Calculated properties

Ni6IrFe [P4/mmm] by DFT (LDA) → V/N 10.7 Å3/atom
CoHfGe [Pnma], under uniaxial strain of +0.5% in the [010] direction by BEEF-vdW → average DOS within approximately ±0.4 eV of the Fermi level 0.738 states/eV per atom, strain energy 0.207 meV per atom, stress along the uniaxial loading direction (positive for tension) 0.801 GPa
In2GaS [Cmcm], -3% biaxial strain in the (010) plane, other dimensions held by r2SCAN+SOC → calculated E_g 0.00 eV
SnCa2O4 [Fddd] by DFT-HSE06 → calculated E_g 4.01 eV; vs lab value: SnCa2O4 (Pbam): band gap = 5.05 eV
AgCoLa2 [R-3m] by DFT-r2SCAN → density ρ 6.837 g/cm^3, nearest-neighbor distance averaged over all atoms 2.909 Å, lattice parameter a 4.054 Å, unit-cell edge length c 22.76 Å, shortest distance between silver and a neighbouring atom 3.264 Å
HfZrTaS6 [P3m1], at 2 GPa by DFT-PBEsol → average DOS within approximately ±0.2 eV of the Fermi level 0.282 states/eV per atom
Al6WTi [C2/m], under uniaxial strain of +1% in the [100] direction by EAM (force field) (remark: doubtful: it relaxed to a cell whose proportions differ from the given one's by over 8%) → strain energy 0.288 meV per atom, stress along the uniaxial loading direction (positive for tension) 0.513 GPa
AuCuIn2Bi4 [P3m1], +1% biaxial strain in the (0001) plane by PET-OMat-S (machine-learned potential) → V/N 28.7 Å3/atom